Within DFT-r2SCAN, Al₅Pd₂Zr (I4/mmm, #139) is found to have a perceptual lightness L* of 79, a CIELAB a* of 0.00, a colour coordinate b* of 3 and a CIELAB chroma C* of 3.
Within r²SCAN with spin–orbit coupling, BeBaPH (P3m1, #156) is found to have a valence-band spin-splitting energy of 18 meV, a spin splitting Δ_CB of 3 meV and a CB spin-splitting coefficient α of 0.09 eV Å.
K₃OsO₆H₂ (P2₁/m, #11) was studied in DFT-r2SCAN, where its V_zz at the H nucleus equals 3.85 ×10²¹ V/m², its electric field gradient asymmetry η at the hydrogen nucleus equals 0.05, its H quadrupolar coupling constant C_Q (absolute value) equals 0.266 MHz and its highest ν_NQR(H) equals 0.203 MHz.
ordered TiPdIn₀.₅Ga₀.₅ (P6̄m2, #187) was studied in DFT-r2SCAN, where its net magnetic moment μ equals 0.00 Bohr magnetons per atom.